Task: estimate the DFT (r2SCAN) result for the In-Ni pair (In on Ag's site and Ni on Ag's site) in Ag (elemental silver) (Fm3̄m) (108-site cell, d_pair = 2.76 Å, site-to-site distance 2.90 Å, 4 host neighbors in common).
Answer: magnetic moment of In 0.00 μB and magnetic moment of Ni 0.00 μB